Compound; System; Theory; Remark; Lowest segregation energy, referenced to a substitutional site in bulk Rh (negative values favour segregation) [eV]
Rh (fcc) sigma-3 (111)[1-10] symmetric tilt grain boundary containing Cu; solute coverage of one atom per 0.75 nm²; r²SCAN; this method missed its lab check; -0.11